When CoIrO3 (space group P-421m) is calculated with r2SCAN+U, the magnetization M is 0.0 Bohr magnetons per atom.

When Bi1 Li5 O1 (space group P4/mmm) is calculated with r²SCAN, the magnetization M is 0.0 Bohr magnetons per atom.